the reaction Ru(CH2CHCH2)2(cod)* → Ru(CH2CHCH2)2* + cod* on Ru(0001) precovered with 7.5 O per nm² (1.59 nm² cell, cod: 1,5-cyclooctadiene) was studied in rev-vdW-DF2, where its Ru-C separation at the saddle point for the dissociating bond equals 2.64 Å, its TS imaginary mode frequency with a frozen slab (absolute value) equals 20 1/cm, its Bader charge on the adsorbate in the transition state (net) equals 0.55 e and its E$_{ZPE}$(TS) − E$_{ZPE}$(IS) equals -0.05 eV.